Computed values

orthorhombic RbInH2 (Cmcm, orthorhombic)
functional: evGW0
theoretical energy gap: 1.95 eV

tetragonal LiScSe2 (P42/mmc, tetragonal)
functional: HSE06
theoretical direct gap E_g^dir: 1.64 eV

Ru2TiSb (I4/mmm)
functional: r2SCAN
ρ_calc: 9.98 g/cm^3
cohesive energy E_c: 5.43 eV atom⁻¹
total density of states (TDOS) at E_F: 0.40 per eV per atom

tetragonal LiFePdF6 (P-421m, tetragonal)
functional: r²SCAN+U
theoretical energy gap: 1.02 eV

rhombohedral KLaTi2O6 (R3, rhombohedral)
functional: r2SCAN
ρ_calc: 5.13 g/cm^3
formation energy with respect to competing phases: 43 meV atom⁻¹
cohesive energy E_c: 6.43 eV atom⁻¹

orthorhombic Na3AlP2 (Ibam, orthorhombic)
functional: r²SCANh
theoretical direct gap E_g^dir: 2.62 eV
ρ_calc: 1.96 g/cm^3
formation energy with respect to competing phases: -69 meV atom⁻¹
experimental value: density 1.94 g/cm³ (orthorhombic, calculated from X-ray cell)

tetragonal LiVO2F2 (I41md, tetragonal)
functional: r²SCAN+rVV10
ρ_calc: 3.63 g/cm^3
cohesive energy E_c: 5.18 eV atom⁻¹

hexagonal YNi3Al2 (P6/mmm, hexagonal)
functional: r2SCAN
ρ_calc: 6.02 g/cm^3
formation energy with respect to competing phases: 13 meV atom⁻¹
cohesive energy E_c: 4.81 eV atom⁻¹
total density of states (TDOS) at E_F: 0.44 per eV per atom

hexagonal MnNiP (P-62m, hexagonal)
functional: PBE
ρ_calc: 6.96 g/cm^3
formation energy with respect to competing phases: -27 meV atom⁻¹
cohesive energy E_c: 4.60 eV atom⁻¹
total density of states (TDOS) at E_F: 0.46 per eV per atom

hexagonal BaNi3In5 (P6/mmm, hexagonal)
functional: r2SCAN
E_f: -0.34 eV atom⁻¹

hexagonal LaHSe (P63/mmc, hexagonal)
functional: r2SCAN
volume: 19.8 Å³ per atom

tetragonal Rb2PaWO6 (I4/mmm, tetragonal)
functional: r²SCAN+U
energy of the lowest non-ferromagnetic order relative to the ferromagnetic state: -23.7 meV per magnetic atom

hexagonal YRu3Si2 (P6/mmm, hexagonal)
functional: r2SCAN
ρ_calc: 7.77 g/cm^3
formation energy with respect to competing phases: 113 meV atom⁻¹
cohesive energy E_c: 6.09 eV atom⁻¹
total density of states (TDOS) at E_F: 0.59 per eV per atom

orthorhombic Cs2KTaS4 (P212121, orthorhombic)
functional: r2SCAN
E_f: -1.52 eV atom⁻¹

Na3AlF6 (Fm-3m)
functional: GW (G0W0@r²SCAN)
theoretical energy gap: 11.49 eV

Rb3Pt4Tl3 (Cmmm)
functional: r2SCAN
net spin moment: 0.00 Bohr magnetons per atom

triclinic SrPbBr4 (P-1, triclinic)
functional: r²SCAN+rVV10
ρ_calc: 5.17 g/cm^3
formation energy with respect to competing phases: 12 meV atom⁻¹
cohesive energy E_c: 3.56 eV atom⁻¹

orthorhombic Cs2LiVS4 (Fddd, orthorhombic)
functional: HSE06
theoretical direct gap E_g^dir: 2.62 eV

hexagonal AcCuSn (P63/mmc, hexagonal)
functional: r2SCAN
modulus of rigidity (G): 34 GPa
Young modulus: 87 GPa

tetragonal TlCuTe (P4/nmm, tetragonal)
functional: r2SCAN
volume: 26.8 Å³ per atom

monoclinic ZrVSe2 (P21/m, monoclinic)
functional: r2SCAN
modulus of rigidity (G): 58 GPa
Young modulus: 144 GPa

pyrochlore Lu2Ru2O7
functional: a test of r²SCAN's magnetic order (no splitting calculated)
HSE06 mean altermagnetic band splitting: 0.000 eV

tetragonal VGa (P4/mmm, tetragonal)
functional: r2SCAN
E_f: -0.30 eV atom⁻¹

trigonal Ni2PtZnAl2 (P-3m1, trigonal), spin-restricted
functional: r2SCAN
E_f: -0.65 eV atom⁻¹